## CrSnF7 (space group C2/c)
r²SCAN+U+rVV10 results
magnetic moment: 0.00 μB/atom

## Ni2La2Se5 (space group C2)
r²SCAN+rVV10 results
magnetic moment: 0.00 μB/atom

## Re4MoWC4 (space group P-6m2)
r²SCAN results
magnetic moment: 0.00 μB/atom

## Nb3Mn3ZnSi2 (space group P-62c)
r²SCAN results
magnetic moment: 0.92 μB/atom

## AcInSe2 (space group I41/amd)
optB86b-vdW results
magnetic moment: 0.00 μB/atom

## MnAlZrO5 (space group P4mm)
r²SCAN+U results
remark: the magnetic order is undecided
magnetic moment: 0.50 μB/atom

## Ti3Cr2SiO10 (space group C2)
HSE06 results
magnetic moment: 0.00 μB/atom

## InYN2 (space group Pna2_1)
r²SCAN results
magnetic moment: 0.00 μB/atom

## Ta2Ag2Se5 (space group P2_1/m)
r²SCAN+rVV10 results
magnetic moment: 0.00 μB/atom

## GaLiP4O12 (space group Pbcn)
r²SCAN+rVV10 results
magnetic moment: 0.00 μB/atom

## TiAu2CuSe4 (space group P2/m)
r²SCAN+rVV10 results
magnetic moment: 0.00 μB/atom

## RuCrSbO7 (space group P2/c)
r²SCAN+U+rVV10 results
remark: the magnetic order is undecided
magnetic moment: 0.20 μB/atom

## RhNi3Mn3Mg (space group R-3m)
r²SCAN results
magnetic moment: 1.75 μB/atom

## SnFe3Si (space group P4/nmm)
r²SCAN results
remark: the magnetic order is undecided
magnetic moment: 1.23 μB/atom

## AcBiOTeS (space group P4/nmm)
vdW-DF3-opt2 results
magnetic moment: 0.00 μB/atom

## In3Ni2Sc4Si (space group Pmma)
r²SCAN results
magnetic moment: 0.00 μB/atom

## InNb3O6 (space group P4/mmm)
r²SCAN results
magnetic moment: 0.00 μB/atom

## YGaO2 (space group P3m1)
r²SCAN results
magnetic moment: 0.00 μB/atom

## WSeF2 (space group P4/mbm)
r²SCAN+U+rVV10 results
magnetic moment: 0.00 μB/atom

## CrC3O6 (space group C2/c)
r²SCAN+U+rVV10 results
magnetic moment: 0.00 μB/atom

## WP2Se7 (space group P1)
r²SCAN+rVV10 results
magnetic moment: 0.00 μB/atom

## ScCu3O3 (space group Pnna)
r²SCAN+rVV10 results
magnetic moment: 0.00 μB/atom

## AlCu5La12Si3Se9S19 (space group P1)
rev-vdW-DF2 results
magnetic moment: 0.00 μB/atom

## Al3LaTe6 (space group P4/ncc)
r²SCAN+rVV10 results
magnetic moment: 0.00 μB/atom

## Mo2BaO6 (space group Cmcm)
r²SCAN results
magnetic moment: 0.00 μB/atom

## Ti7Hf (space group P6_3/mmc)
r²SCAN results
remark: the magnetic order is undecided
magnetic moment: 0.02 μB/atom

## GaBiO3 (space group Pm)
r²SCAN+rVV10 results
magnetic moment: 0.00 μB/atom

## Nb2BiO7 (space group P-1)
r²SCAN+rVV10 results
magnetic moment: 0.00 μB/atom

## LaZnO2 (space group P4/mmm)
r²SCAN results
magnetic moment: 0.00 μB/atom

## Cu5Si2 (space group P6_3cm)
r²SCAN results
magnetic moment: 0.00 μB/atom

## MnInO5B (space group Pnna)
r²SCAN+U results
magnetic moment: 0.38 μB/atom

## Ta4TiGa4Sr7O24 (space group R3)
r²SCAN results
magnetic moment: 0.00 μB/atom